DFT results

| Formula | System | Method | Remark | Free energy difference at 25 °C between the two points that fix the ωB97M-V barrier (upper minus lower) [kJ mol⁻¹] |
|---|---|---|---|---|
| Si–C bond hydrolysis of the low-k SiCOH model cluster Si(OH)$_3$-CH$_3$ in liquid water | in neat water with 3 additional explicit waters, associative route | B3LYP-D4/C-PCM | this method missed its lab check | 223.0 |
| the aqueous cleavage of the Al-O bond of Al(OH)2(H2O)-OAl(OH)2(H2O) (a cluster model of Al2O3) by HBr | 3 further explicit waters, etchant at 1 mol/L, its parts already together, direct path with no adduct | B3LYP-D4/C-PCM | this method missed its lab check; the metal has fewer neighbors than in many solids, so may react far more easily than its film; the metal may hold too few waters; ωB97M-V's barriers on metals are below measured ones; forms with a further bridge, which can be much lower, were left out | 60.9 |
| aqueous cleavage of the Si-Si bond of Si(SiH3)(PH2)(OH)-SiH3 (a cluster model of silicon with phosphorus) by HF2⁻ | 1 M etchant, 3 more waters treated explicitly, associative channel | B3LYP-D4/C-PCM | this method missed its lab check | 97.1 |
| aqueous-phase scission of the Si-C linkage by OH⁻ in the Si(OSiH$_3$)$_2$(OH)-CH$_3$ cluster representing an organosilicate low-κ dielectric | 1 M etchant, 3 more waters treated explicitly, associative channel | B3LYP-D4/C-PCM | this method missed its lab check | 167.5 |
| the aqueous cleavage of the Si-O bond of SiF3-OSi(OH)2F (a cluster model of SiO2) by water (helped by H3PO4) | 3 further explicit waters, etchant at 1 mol/L, associative path | B3LYP-D4/C-PCM | this method missed its lab check; rough, as its top isn't a saddle | 14.1 |
| the aqueous cleavage of the Ti-O bond of Ti(OH)3-OTi(OH)3 (a cluster model of TiO2) by water | 3 further explicit waters, in pure water, hydrolysis | B3LYP-D4/C-PCM | this method missed its lab check; the metal has fewer neighbors than in many solids, so may react far more easily than its film; the metal may hold too few waters; ωB97M-V's barriers on metals are below measured ones; forms with a further bridge, which can be much lower, were left out | 37.6 |
| the aqueous cleavage of the Si-N bond of SiF3-NHSiH3 (a cluster model of silicon nitride) by acetic acid | 3 further explicit waters, etchant at 1 mol/L, associative path | B3LYP-D4/C-PCM | this method missed its lab check; ωB97M-V's Si-N barriers are far below those from measured etch rates | 47.3 |
| Sn(OH)$_3$–OSn(OH)$_3$ + H$_3$O⁺(aq) (Sn–O acid hydrolysis, SnO$_2$ cluster model) | 3 more waters included explicitly, 1 mol dm⁻³ etchant, proceeds by hydrolysis | B3LYP-D4/C-PCM | this method missed its lab check; the metal has fewer neighbors than in many solids, so may react far more easily than its film; the metal may hold too few waters; ωB97M-V's barriers on metals are below measured ones; forms with a further bridge, which can be much lower, were left out | 47.5 |
| the aqueous cleavage of the Si-N bond of Si(OH)3-N(SiH3)2 (a cluster model of silicon nitride) by HF | 3 further explicit waters, etchant at 1 mol/L, associative path | B3LYP-D4/C-PCM | this method missed its lab check; ωB97M-V's Si-N barriers are far below those from measured etch rates | 71.3 |
| neutral Ge–Si bond hydrolysis in GeH$_2$(SiH$_3$)–SiH$_3$ (SiGe cluster model) in water | in neat water with 3 additional explicit waters, direct route without adduct formation | B3LYP-D4/C-PCM | this method missed its lab check; ωB97M-V's barriers for Ge and SiGe are far above those from measured etch rates | 204.1 |
| Ge-O bond breaking by HF(aq) plus H$_3$O⁺(aq) in SiGe modeled as a GeH$_2$(SiH$_3$)-OH cluster | associative reaction path, 1 M etchant as a preformed complex, 3 added explicit waters | B3LYP-D4/C-PCM | this method missed its lab check; rough, as its top isn't a saddle | 25.1 |
| aqueous Si-O scission with HF as the etching species (Si(OH)$_3$-OSiH$_3$ cluster for SiO$_2$) | 1 further explicit water, etchant at 1 mol/L, associative path | B3LYP-D4/C-PCM | this method missed its lab check | 84.9 |
| aqueous cleavage of the Ge-Cl bond of Ge(OH)3-Cl by H2O2 (keeping its O-O bond) | 1 M etchant, 3 more waters treated explicitly, associative channel | B3LYP-D4/C-PCM | this method missed its lab check | 45.6 |
| rupture of the Si–N linkage of Si(OH)$_3$–NH$_2$ (a molecular model of silicon nitride) on reaction with the F⁻ ion in water | 1 M etchant, 3 more waters treated explicitly, associative channel | B3LYP-D4/C-PCM | this method missed its lab check; ωB97M-V's Si-N barriers are far below those from measured etch rates | 54.5 |
| aqueous cleavage of the Al-N bond of [Al(OH)3-NH2]⁻ (a cluster model of AlN in an alkali) by F⁻ | with 3 extra explicit water molecules and 1 M etchant, route where the new group first attaches to the metal | B3LYP-D4/C-PCM | this method missed its lab check; continuum solvation is poor at so high a charge; the metal has fewer neighbors than in many solids, so may react far more easily than its film; the metal may hold too few waters; ωB97M-V's barriers on metals are below measured ones | 47.1 |
| Si–Ge bond oxidation by peracetic acid in water (SiH(GeH$_3$)(SiH$_3$)–GeH$_3$ cluster model of SiGe) | 3 additional explicit water molecules, 1 M etchant, single-step oxidation | B3LYP-D4/C-PCM | this method missed its lab check; ωB97M-V's barriers for Ge and SiGe are far above those from measured etch rates | 108.4 |
| Si–Si bond cleavage by water in the presence of aqueous F⁻ in the Si model cluster SiH(SiH$_3$)$_2$-SiH$_3$ | 1 M etchant, 3 more waters treated explicitly, associative channel | B3LYP-D4/C-PCM | this method missed its lab check | 141.0 |
| the aqueous cleavage of the Si-Ge bond of Si(GeH3)(OH)2-GeH3 (a cluster model of SiGe) by HF with H3O⁺ | 3 further explicit waters, etchant at 1 mol/L, its parts already together, associative path | B3LYP-D4/C-PCM | this method missed its lab check; ωB97M-V's barriers for Ge and SiGe are far above those from measured etch rates | 81.4 |
| Si–C bond cleavage by HF in the low-k organosilicate cluster model Si(CH$_3$)$_2$(OH)-CH$_3$ in aqueous solution | with 3 extra water molecules treated explicitly, 1 mol L⁻¹ etchant, via a dissociative pathway | B3LYP-D4/C-PCM | this method missed its lab check | 156.1 |
| the aqueous cleavage of the Si-N bond of SiF3-N(SiH3)2 (a cluster model of silicon nitride) by HF | 3 further explicit waters, etchant at 1 mol/L, associative path | B3LYP-D4/C-PCM | this method missed its lab check; ωB97M-V's Si-N barriers are far below those from measured etch rates | 39.7 |
| aqueous cleavage of the Si-O bond of Si(CH3)2-O in the ring Si(CH3)2O(SiH2O)2 (a cluster model of a low-k organosilicate) by water (helped by H3PO4) | 3 extra explicit H2O, [etchant] = 1 M, direct route, no adduct | B3LYP-D4/C-PCM | this method missed its lab check | 94.1 |
| B-N bond breaking by HF(aq) plus H$_3$O⁺(aq) in SiBN modeled as a B(OH)$_2$-NHSiH$_3$ cluster | associative reaction path, 1 M etchant as a preformed complex, 3 added explicit waters | B3LYP-D4/C-PCM | this method missed its lab check | 35.1 |
| aqueous-phase reaction of H$_2$F$_3$⁻ with SiH$_2$(SiH$_3$)-SiH$_3$ (Si cluster model) that breaks the Si-Si bond | 1 M etchant, 3 more waters treated explicitly, associative channel | B3LYP-D4/C-PCM | this method missed its lab check | 119.5 |
| aqueous Si-N scission with H$_3$PO$_4$ as the etching species (Si(NH$_2$)$_3$-N(CH$_3$)$_2$ cluster for SiCN) | 1 M etchant, 3 more waters treated explicitly, associative channel | B3LYP-D4/C-PCM | this method missed its lab check; probably overstates the barrier, as another protonated group would leave first; ωB97M-V's Si-N barriers are far below those from measured etch rates | 41.3 |